Computed values

r²SCAN ΔSCF on r²SCAN+rVV10 geometries gives a C atom (in C6H16NSi; bonded to 3 H and C; one of 4 alike) of reacted SiH3(NiPr2) (split into C6H16NSi (on Hf and O) and H (on Hf)) on bare monoclinic-phase HfO2 (001) substrate (surface coverage 0.95 nm⁻²) (remark: not checked against measurements; the surface is metastable, as it has a lower form; other products may be lower) a C 1s core-electron binding energy shift (ΔCEBE) relative to C bound to 3 H and C in an isolated SiH3(NiPr2) molecule of -0.03 eV, an initial-state C 1s binding energy shift with respect to C bound to 3 H and another C in gaseous SiH3(NiPr2) of 0.71 eV and a final-state contribution to the C 1s core-level shift relative to C bonded to 3 H and C in gas-phase SiH3(NiPr2) of -0.74 eV. HSE06 on r²SCAN geometries predicts that an O atom (bonded to 2 In and 2 Ga at 1.88 to 2.25 Å) in amorphous In-Ga-Zn oxide (In:Ga:Zn = 2:1:2) (defect-free, quenched sample 7) (remark: such values missed their lab check; a learned potential made the glass) has a NQCC C_Q for ¹⁷O of -2.07 MHz. r²SCAN ΔSCF on HSE06 geometries gives an O atom (bonded to 3 Hf at 2.09 to 2.22 Å and 1 Zn at 2.17 Å; 1.5 Å into the amorphous HfO2 from the interface) in a stack of a-HfO2/a-InGaZnO4 stack (remark: atoms' shifts narrowly missed their lab check; one small model of the interface) an oxygen 1s binding energy minus its average over the interior of the amorphous HfO2 layer of 0.41 eV. B3LYP-D4/C-PCM predicts that the third intermediate along the aqueous HF2⁻ etching pathway of V2O5, modeled as V-O bond cleavage in the VO(OH)2-OVO(OH)2 cluster (3 further explicit waters, etchant at 1 mol/L, a path on which the metal first binds the new group; at this point: with the bond whole and a new group other than water on the metal) has a V–O distance to the leaving group of 2.249 Å. rev-vdW-DF2 predicts that adsorbed CH2 on RhAl(110) (mixed Al/Rh termination, Al(CH3) precoverage 5.9 nm⁻²) (1.01 nm² surface supercell) has a minimum bond length from adsorbed-species carbon to surface aluminum of 2.18 Å, a minimum bond length from adsorbed-species carbon to surface rhodium of 2.19 Å and a maximum C-H bond length within the adsorbate of 1.12 Å. optB86b-vdW on r²SCAN geometries predicts that Pd on the Ru site in Al3Ru2 [I4/mmm, tetragonal] (remark: not checked against measurements) has a solution energy of Pd relative to bulk Pd and bulk Ru of -0.39 eV. r²SCAN with half a core hole predicts that an O atom (neighbours In at 2.06 Å (which has 6 O), In at 2.06 Å (7 O), In at 2.08 Å (6 O)) in amorphous indium-gallium oxide (2:1 In:Ga) (quenched, defect-free, sample ID 7, 1 eV broadening applied, energy calibrant: measured ZnO peak) (remark: not checked against measurements; a learned potential made the glass) has an O K-edge absorption cross section at the 1st of 5 peaks of 0.90 Mb, an oxygen K-edge photoabsorption cross section at peak 2 of 5 of 0.75 Mb, a photoabsorption cross-section σ at the 3rd of 5 O K-edge peaks of 0.78 Mb, an O K-edge XAS peak cross-section (peak 4 of 5) of 0.82 Mb and an O K-edge XAS peak cross-section (peak 5 of 5) of 0.41 Mb. LAK on r²SCAN geometries predicts that an O atom (bonded to 4 Zn; 3.53 Å from the defect) at an O vacancy holding two H (charge +2; as one H on metal and a hydroxyl; the missing O was bonded to 1 Ga and 3 Zn; nearest metals Ga at 1.8 Å, Zn at 1.9 Å, Zn at 2.5 Å, Ga at 3.2 Å and Zn at 3.2 Å) in amorphous gallium-zinc oxide (1:5 Ga:Zn) (remark: such values missed their lab check; a learned potential made the glass) has a NQCC C_Q for ¹⁷O of 2.14 MHz. HSE06 on r²SCAN+rVV10 geometries predicts that sphalerite-structure AlN:(Be,Ti) with 8.33 at.% Be and 8.33 at.% Ti relative to all cations (fully relaxed, single Al40Be4Ti4N48 SQS) (remark: not checked against measurements) has an energy difference from the wurtzite phase, E − E_wurtzite of 38.9 meV per formula unit. DD-RSH-CAM predicts that Co on the Y site in rhombohedral yttrium oxide fluoride [R-3m, rhombohedral] has a shortest Co–O bond length, q = -2 of 1.96 Å, an off-center displacement of Co (charge state -2) of 0.94 Å, a shortest Co–O bond length, q = -4 of 2.12 Å and an off-center displacement of Co (charge state -4) of 1.31 Å. HSE06 predicts that Mg on the Ge site in alpha-quartz germanium oxide (μ_tot(q = 0) = 0 μB, μ_tot(q = -1) = 1 μB, q = 0 in a metastable atomic configuration) (remark: it has rearranged away from the named sites; a lower electronic state was found; one vibration describes it poorly; from an extrapolated curve; such values missed their lab check) has a Huang–Rhys factor in charge state -1, starting from the geometry of charge state 0 of 210. PBEsol on HSE06 geometries gives a substitutional Mn dopant in cubic diamond (carbon) (charge 0, spin 1/2, about D2d symmetry, nucleus: Mn with 12 C at 1.76 to 2.57 Å, part of the defect and with the most spin) a net spin within the atom's Voronoi cell of 0.964 electrons. ωB97M-V//PBE0-D3(BJ) gives the gas-phase reaction Mg(OtBu)2 + NH3 → Mg(NH2)(OtBu) + tBuOH (remark: not checked against measurements) a ΔG_rxn at 298 K and 1 bar of 44 kJ/mol, a ΔG_rxn at 500 K and 1 bar of 32 kJ/mol and a ΔG_rxn at 700 K and 1 bar of 19 kJ/mol. r²SCAN+rVV10 predicts that one HF molecule in a-As2Se3 (at the bottleneck of one simulation cell, centered 2.24 Å from the nearest atom of the unperturbed glass, shortest guest–host contact H···Se 2.04 Å) (remark: not checked against measurements; a learned potential made the glass; a lower path may be missing) has an ETS − E_gas for permeation (TS: highest point of the easiest path through the glass, gas: free-gas reference state) of 0.28 eV, a percolation barrier for diffusion through the glass, measured from the deepest site of 0.81 eV and a zero-point energy (ZPE) correction to the energy barrier for permeation of 0.04 eV. r²SCAN+rVV10 predicts that the reaction B-O + HCl → B-Cl + H-O of one molecule with one B-O bond in borosilicate glass with a 4:15 molar ratio of boron to silicon (model composition Si30B8O72) (at one 1.36 Å bond of the attacked BO3 unit, selected for low transition-state energy, the leaving O bridging 1 B and 1 Si at an angle of 138°) (remark: this method missed its lab check on reaction energies; the glass is a bond-switching model; the attacked bond doesn't fully break) has a ΔEr with respect to the isolated gas molecule and the empty glass host (exothermic if < 0) of 0.04 eV. rev-vdW-DF2 gives the reaction cyclo[CH(SiH2)CHCHCHCH]* → (Cp)* + SiH2* on Si-terminated HfSi(210) (axes b < c < a) a d(Si–C) at the transition state for the bond being cleaved of 2.73 Å, an abs(ν_imag) at the TS, rigid slab of 81 cm^-1, a net Bader charge of the adsorbate at the transition state of -0.81 e and a ZPVE correction to the forward barrier height of 0.00 eV. HSE06 gives nitrogen on the oxygen site near the interface of a-Al2O3 on a-InGaZnO4 (site in the amorphous InGaZnO4 film, 0.6 Å off interface 2, bonds to 1 aluminum, 1 gallium and 1 indium) (remark: one site in one model; includes a wider rearrangement of the stack; not converged with the cell's size; an unsure charge correction; its depth differs with its charge; this method missed its lab check) a Hubbard U of the defect level, U_eff, with q = +4 as the middle charge state of 0.60 eV and a Hubbard U of the defect level, U_eff, with q = +3 as the middle charge state of -0.93 eV. r²SCAN gives a complex of a substitutional S dopant and a substitutional Sn dopant in Ge (germanium) (overall spin moment 0 μB when the defect charge is +2, 1 μB when it is +1) (remark: depends on the cell's size; such barriers missed their lab check, and real ones can be far lower) an electron capture barrier from Marcus theory (initial charge state +2) of 1.21 eV, a classical h⁺ capture barrier (CCD curve crossing, q_initial = +1) of 0.02 eV and a Marcus barrier for hole capture in charge state +1 of 0.02 eV. HSE06 + transition-state theory with a kT/h prefactor gives a Si dangling bond (backed by three O) near the interface of SiO2 on the polar faces of 4H-SiC (4.6 Å into the amorphous SiO2 from interface 1, the Si face, (0001), of 4H-SiC against SiO2, total charge 0, reaction: Si-H + H2S → Si-SH + H2) (remark: one path at one site in one model; an end point may not be fully relaxed; the path dips below its end; the products have a lower arrangement; not checked against measurements) a log10 of the backward rate constant in s⁻¹, including ZPE correction, at 125 °C of -15.6 and a log10 of the backward rate constant in s⁻¹, including ZPE correction, at 400 °C of -3.7. HISS gives O at an interstitial site near the interface between (001)-oriented bixbyite In2O3 and an amorphous Al2O3 overlayer (0.0 Å into the amorphous Al2O3 from interface 2, bonded to 2 Al + 1 O at charge +2, bonded to 4 In at charge -2, Fermi level at the VBM of bixbyite In2O3, against O2 molecules) (remark: one site in one model; not checked against measurements) a defect formation energy E_f for q = +1 of -0.25 eV and a defect formation energy E_f for q = 0 of 1.16 eV. r²SCAN+rVV10 on rev-vdW-DF2 geometries gives an ordered monolayer of the carboxylic acid C13H23F3O2 (R-COOH → RCOO* + ½ H2, R = 12,12,12-trifluorododecyl) on bare W(110) substrate (packing density 3.54 molecules/nm², 1 per supercell) (remark: not checked against measurements) a substrate workfunction (WF) before SAM deposition of 5.02 eV. optB88-vdW on rev-vdW-DF2 geometries gives an ordered monolayer of the phosphonic acid C11H26NO3P (R-PO(OH)2 → RPO3H* + ½ H2, R = 11-aminoundecyl) on bare Au(111) substrate (packing density 3.43 molecules/nm², 1 per supercell) (remark: not checked against measurements; noisy by about 0.05 eV; without the herringbone reconstruction) a substrate workfunction (WF) before SAM deposition of 5.48 eV. rev-vdW-DF2//r²SCAN+rVV10 predicts that the etch step (*O)SiF3 + *Si-F → *O-*Si + SiF4(g) (SiF4 leaving, with a neighbour's F; once the site has reacted with 2 HF) on amorphous SiO2 with 4.1 F per nm² (at the Si that starts bonded to F at 1.56, F at 1.57, F at 1.57 and O at 1.60 Å, whose 1.60 Å bond breaks, 1.45 nm² cell) (remark: not checked against measurements; one patch of a glass that a learned potential made; one site of one small amorphous model; the surface is metastable, as it has a lower form) has a ΔE_rxn to the adsorbed (pre-desorption) products of 1.93 eV. r²SCAN-D4//ωB97X-D3(BJ) predicts that gas-phase N2H4 addition to Mo((CH3)3CN)2(N(CH3)2)2 forming Mo((CH3)3CNH)((CH3)3CN)(N(CH3)2)2(NH2NH) (remark: not checked against measurements) has an enthalpy change from reactants to products at 298 K of 4.5 kJ/mol.